| Formula | Space group | Case | Method | d_min(Ta–O), q = +1 [Å] | off-center distance of the Ta dopant, charge state +1 [Å] | d_min(Ta–O), q = 0 [Å] | off-center distance of the Ta dopant, charge state 0 [Å] | d_min(Ta–O), q = -1 [Å] | off-center distance of the Ta dopant, charge state -1 [Å] |
|---|---|---|---|---|---|---|---|---|---|
| HfZrO4 (hafnium zirconate) | P-1, #2 | substitutional Ta impurity at the Zr site (TaZr), ordered alloy | DD-RSH-CAM | 1.94 | 0.02 | 2.02 | 0.03 | 2.10 | 0.07 |